Computed values

Calculations on a substitutional Y impurity in Ge (charge state -1, Y relaxed off-center) with PBEsol (remark: from a small supercell, whose images affect the defect strongly; rough, as it relaxed to another structure than r2SCAN's; that move may be an artifact of one k-point; rough, as its distortion may be an artifact of one k-point) yield a distance from Y to Ge (the nearest Ge among the neighbors of Y and of its starting site) of 2.78 Å, a distance from Y to Ge (the 2nd nearest Ge among the neighbors of Y and of its starting site) of 2.81 Å, a distance from Y to Ge (the 3rd nearest Ge among the neighbors of Y and of its starting site) of 2.95 Å, a distance from Y to Ge (the 4th nearest Ge among the neighbors of Y and of its starting site) of 2.97 Å, a distance from Y to Ge (the 5th nearest Ge among the neighbors of Y and of its starting site) of 3.05 Å and a distance from Y to Ge (the 6th nearest Ge among the neighbors of Y and of its starting site) of 3.24 Å.